Computed values

| crystal | space group | case | method | remark | result |
|---|---|---|---|---|---|
| 4H-silicon carbide | P6₃mc | pair made of a Si vacancy and a vanadium dopant on a Si site, 4H polytype, charge -1, spin 1, on the hexagonal site of Si and the quasi-cubic site of Si, about Cs symmetry, nucleus: Si with 4 C at 1.84 to 1.90 Å, 1.84 Å from the atom with the most spin, mean of 2 alike | HSE06 | - | net spin on the atom (in its Voronoi cell) 0.011 electrons; net s spin on the atom (in its PAW sphere) -0.003 electrons; net p spin on the atom (in its PAW sphere) -0.005 electrons; net d spin on the atom (in its PAW sphere) 0.010 electrons |
| baddeleyite (zirconia) | - | La–Hf complex (La_Zr–Hf_Zr), charge 0, spin 1/2, about C1 symmetry, nucleus: La with 7 O at 2.25 to 2.45 Å, part of the defect, 2.38 Å from the atom with the most spin | HSE06 | a lower, rearranged state exists | net spin on the atom (in its Voronoi cell) 0.021 electrons; net s spin on the atom (in its PAW sphere) 0.003 electrons; net p spin on the atom (in its PAW sphere) 0.014 electrons; net d spin on the atom (in its PAW sphere) 0.003 electrons; net f spin on the atom (in its PAW sphere) 0.003 electrons |
| diamond cubic Si | Fd-3m | In on Si's site next to interstitial Ni, charge 0, spin 1/2, about Cs symmetry, nucleus: Si with 4 Si at 2.34 to 2.36 Å, 4.51 Å from the atom with the most spin, mean of 2 alike | DD-PBE0 on HSE06 geometries | - | net spin on the atom (in its Voronoi cell) 0.023 electrons |
| diamond-cubic germanium | - | P-vacancy complex (V_Ge–P_Ge), at the measured lattice, charge -2, spin 1/2, about Cs symmetry, nucleus: Ge with 4 Ge at 2.46 to 2.51 Å, 4.43 Å from the atom with the most spin, mean of 2 alike | PBEsol on HSE06 geometries | probably depends on the cell's size; sensitive to the k-mesh | net spin on the atom (in its Voronoi cell) 0.014 electrons |
| monoclinic HfO2 | P21/c | Sr on Hf's site next to Ta on Hf's site, charge 0, spin 1/2, about C1 symmetry, nucleus: Sr with 7 O at 2.32 to 2.47 Å, part of the defect, 2.37 Å from the atom with the most spin | HSE06 | - | net spin on the atom (in its Voronoi cell) 0.017 electrons; net s spin on the atom (in its PAW sphere) 0.007 electrons; net p spin on the atom (in its PAW sphere) 0.010 electrons; net d spin on the atom (in its PAW sphere) 0.009 electrons; net f spin on the atom (in its PAW sphere) 0.002 electrons |
| zinc-blende gallium arsenide | F-43m | Ga–B complex (Ga_As–B_Ga), charge +1, spin 1/2, about Cs symmetry, nucleus: Ga with 4 As at 2.45 to 2.47 Å, 6.24 Å from the atom with the most spin, mean of 2 alike | DD-PBE0 on HSE06 geometries | probably depends on the cell's size | net spin on the atom (in its Voronoi cell) 0.018 electrons |
| HZO | Pc | N–F complex (N_O–F_O), polar orthorhombic phase, Hf and Zr in alternate (001) planes, charge +1, spin 1/2, on the O site with 1 Hf and 2 Zr at a mean 2.11 Å and the O site with 2 Hf and 1 Zr at a mean 2.11 Å, about C1 symmetry, nucleus: Hf with 1 N at 2.11 Å and 6 O at 2.12 to 2.23 Å, 2.11 Å from the atom with the most spin | PBEsol on HSE06 geometries | this charge is never the stable one | net spin on the atom (in its Voronoi cell) -0.001 electrons |
| zinc-blende SiGe | F-43m | Hg dopant on a Si site, an ordered alloy, charge -1, spin 1/2, about Cs symmetry, nucleus: Ge with 4 Si at 2.40 to 2.41 Å, 3.82 Å from the atom with the most spin, mean of 2 alike | DD-PBE0 on HSE06 geometries | sensitive to the k-mesh | net spin on the atom (in its Voronoi cell) 0.031 electrons |